Simulation summary

Calculations on a B atom (bonded to 4 H, and to Si of the surface) of intact adsorbed BH3 on H-terminated Si(100)-(2×1) (one H per dimer atom) (surface concentration Γ = 0.85 nm⁻²) with r²SCAN+rVV10 yield a minimum B–H bond length of 1.20 Å, a max. B-H bond distance of 1.31 Å, a bond length between adsorbate B and surface Si of 2.24 Å and a z − z(top heavy atom of the adsorbate-free surface) of 1.7 Å.